Compound  Symmetry  System  Theory  Result  experiment
Ba3V2O8  R-3m  +2% biaxial strain in the (0001) plane  GW (G₀W₀@r2SCAN)  calculated direct band gap 6.404 eV  unstrained Ba3V2O8 (rhombohedral, R-3m): optical gap = 4.0 eV (fundamental absorption boundary, optical absorption)
Ge<sub>2</sub>Nb<sub>5</sub>Ru  P-4m2  -  r²SCAN  mass density 9.044 g/cm^3; mean nearest-neighbour distance 2.606 Å; lattice parameter a 5.082 Å; length of lattice vector c 5.054 Å; average distance from the Nb site to its 14 nearest neighbors 2.947 Å  -